DFT results

crystal & symmetry & functional & stiffness coefficient c$_{11}$ [GPa] & stiffness coefficient c$_{12}$ [GPa] & stiffness coefficient c$_{13}$ [GPa] & stiffness coefficient c$_{33}$ [GPa] & stiffness coefficient c$_{44}$ [GPa] & stiffness coefficient c$_{66}$ [GPa] \\
\hline
Pb2CuO4H4Cl2 & P4mm, No. 99 & r²SCAN+rVV10 & 93.4 & 26.4 & 22.0 & 53.9 & 11.3 & 18.1 \\